DFT results

At the HSE06 level, monoclinic VAlCa$_2$O$_6$ (#12) shows a computed VBM–CBM gap of 2.80 eV.
At the HSE06 level, NH3 (P63/mmc) shows a computed VBM–CBM gap of 4.23 eV.
At the HSE06 level, hexagonal Er3CuSiS7 (P63) (remark: 4f levels left out) shows a computed VBM–CBM gap of 2.85 eV.
At the r2SCAN level, rhombohedral NbC (#166) shows a computed VBM–CBM gap of 0.00 eV. Experimentally, NbC (NaCl type, Fm-3m) has a band gap of 0 eV (a metal, no gap).
At the an optimally tuned hybrid with spin-orbit coupling level, monoclinic InCa$_2$S$_2$Br$_3$ (#12) shows a computed VBM–CBM gap of 3.85 eV.
According to r2SCAN, cubic Na$_3$HTe (#221) has a computed VBM–CBM gap of 3.39 eV.
According to HSE06, rhombohedral In$_3$Lu$_3$SiF$_{22}$ (#148) has a computed VBM–CBM gap of 7.60 eV.
According to HSE06, orthorhombic SrGeTeS (#31) has a computed VBM–CBM gap of 1.28 eV.